According to r²SCAN+SOC, Zn replacing In in Ti4InSnC2 (P-6m2) (1 out of 4) (remark: doubtful: it includes the strain energy of another functional's geometry) has a substitutional energy of 0.5 eV.

At the DFT-LDA level, the Nb4WGe3(101) surface (I4/mcm) (film 11.4 angstroms in thickness) (remark: doubtful: it includes the strain energy of another functional's geometry) shows a specific surface energy of 2.3 J m⁻².